DFT results

Mg2CoSn in P63/mmc, +1% biaxial strain in the (0001) plane, other dimensions held by PET-OMat-S (machine-learned potential) → strain energy per atom 2.329 meV atom⁻¹, mean biaxial stress (tension positive) 1.981 GPa
AgCd₂GaS₄ in I4̄2m, #121 by PET-MAD-S 1.6+D3(BJ) (machine-learned potential) (remark: without LO-TO splitting) → highest Γ-point phonon frequency 343 cm^-1